HSE06 predicts that CuZr3N in Cmcm, no. 63 has a computed VBM–CBM gap of 0.00 eV.

HSE06 predicts that Co6Al5Ga3 in Pm (Pm order with 75% unlike pairs) has a computed VBM–CBM gap of 0.00 eV.

GW (G₀W₀@PBE) predicts that ordered GaP0.5As0.5 in P3m1, no. 156 has a computed VBM–CBM gap of 1.46 eV. In experiments on GaP0.5As0.5 (alloy, F-43m), the band gap is 2.05 eV.

HSE06 predicts that Bi3Ag2Au4 in C2/m, no. 12 (using the Au4Ag2In3 cell parameters) has a computed VBM–CBM gap of 0.00 eV.